First-principles data

We ran PBEsol on Mg2NbPd3 (P4/mmm, tetragonal) (+2% (100) biaxial strain) (remark: doubtful) and found that its energy difference ΔE with respect to the unstrained lattice is 9.318 meV per atom.
We ran r²SCAN on K2RbScI6 (R3) (on the lattice of K2RbYI6) and found that its lowest zone-center optical phonon frequency (negative if imaginary) is 28.20 cm⁻¹.
When Ga7N3Sb4 (R3) is calculated with HSE06, the D_calc is 6.194 g/cm^3, the mean nearest-neighbour (NN) spacing is 2.218 Å, the length of lattice vector a is 10.03 Å, the unit-cell edge length c is 9.393 Å and the average nearest-neighbor distance around Sb (CN = 4) is 2.621 Å.
We ran LDA on YNiB2 (Amm2, orthorhombic) (keeping the YNiC2 lattice) and found that its density of states within about 0.2 eV of the Fermi energy is 0.684 states/eV per atom and its average band velocity magnitude at E_F is 2.545 10⁵ m/s.
We ran PBEsol on Pd2AgS3 (P-3m1, trigonal) and found that its bulk elastic modulus is 72 GPa.
We ran PBEsol on MoO2 (P42/mnm, tetragonal) (keeping the VO2 lattice) and found that its density of states within about 0.2 eV of the Fermi energy is 0.517 states/eV per atom.
We ran PBEsol on Ca2SnGeAs4 (I-4, tetragonal) and found that its lowest zone-center optical phonon frequency (negative if imaginary) is 45.07 cm⁻¹.
When Na2GeBrCl3 (Amm2, orthorhombic) is calculated with HSE06, the D_calc is 2.701 g/cm^3, the mean nearest-neighbour (NN) spacing is 2.744 Å, the length of lattice vector a is 3.988 Å, the b-axis lattice constant is 11.74 Å, the unit-cell edge length c is 8.003 Å and the average nearest-neighbor distance around Br (CN = 4) is 2.929 Å.
We ran r2SCAN+D3(BJ) on Ag2LaYSe4 (P2/m) (remark: doubtful) and found that its electron effective mass is 0.90 mₑ.
We ran PET-OMAD-S (machine-learned potential) on HfMoTiN3 (P-3m1, trigonal) and found that its G_VRH is 89.39 GPa, its Young's modulus E in the Hill approximation is 240.9 GPa, its C11 is 357.7 GPa, its C12 is 181.0 GPa, its C13 is 240.2 GPa and its C33 is 340.6 GPa.
We ran HISS on Ta2WO8 (Cm, monoclinic) and found that its calculated E_gap is 3.82 eV.
We ran PBEsol on Au6LiAg (Cmmm, orthorhombic) ([010] axis strained uniaxially by -0.75%) and found that its cell volume per atom is 16.5 Å³ per atom.
When ZnTeO4 (P2/c, monoclinic) (+2.4% (010) biaxial strain) is calculated with r²SCAN, the cell volume per atom is 11.4 Å³ per atom.
When AuGaTe2 (I-42d) is calculated with LDA, the cell volume per atom is 28.6 Å³ per atom.
When AgHgPSe4 (Pc, monoclinic) is calculated with r²SCAN, the cell volume per atom is 25.5 Å³ per atom.
When MnSi4 (Im-3m, cubic) (keeping the MnGe4 lattice) is calculated with OFR2, the net spin moment is 0.55 μ_B/atom.
We ran PBEsol on In4Al2As3Sb3 (P3m1, trigonal) and found that its G_VRH is 23.95 GPa, its Young's modulus E in the Hill approximation is 62.14 GPa, its C11 is 84.91 GPa, its C12 is 35.35 GPa, its C13 is 30.04 GPa and its C33 is 99.42 GPa.
When Ca2NBr (R-3m) is calculated with r²SCAN, the lowest zone-center optical phonon frequency (negative if imaginary) is 99.22 cm⁻¹, the Tr(κ_L)/3 at 300 K is 5.518 W m-1 K-1, the basal-plane (⊥ c) lattice thermal conductivity at T = 300 K is 6.466 W m-1 K-1, the c-axis κ_lat at 300 K is 3.623 W m-1 K-1 and the κ_l,avg (300 K, no isotope scattering) is 5.604 W m-1 K-1.
Measurements on Ti0.5Si0.5O2 (alloy) find a static permittivity of 23 (sol-gel film calcined at 600 C, 0.5 kHz to 13 MHz, approximate). We ran PBEsol on TiSiO4 (I-4m2, tetragonal) and found that its static dielectric constant κ is 14.3.
When KIF2 (P63/mmc) (+3% biaxial strain in the (10-10) plane) is calculated with PET-MAD-S 1.6 (machine-learned potential) (remark: without LO-TO splitting), the top zone-centre optical mode is 470 cm⁻¹.
We ran PET-OMAD-S (machine-learned potential) on ordered Si0.4375Ge0.5625 (P3m1, trigonal) and found that its lowest zone-center optical phonon frequency (negative if imaginary) is 35.64 cm⁻¹.
When WMoRuPt (Pmmm, orthorhombic) is calculated with LDA (remark: without LO-TO splitting), the top zone-centre optical mode is 212 cm⁻¹.
As measured, SiC (P63mc) has a band gap of 3.0 eV (6H, 298 K). We ran WC on 6H-SiC and found that its calculated E_gap is 1.95 eV.
When CoSbTe (P213, cubic) is calculated with r²SCAN, the electron effective mass is 1.58 mₑ.